First-principles data

With GW (G₀W₀@PBE), we obtain for AlAs (shear strain of +6.75% between the [110] and [001] directions) a computed minimum direct band gap of 2.258 eV. In experiments on unstrained AlAs (zinc blende, F-43m), the smallest direct gap is 3.03 eV (300 K).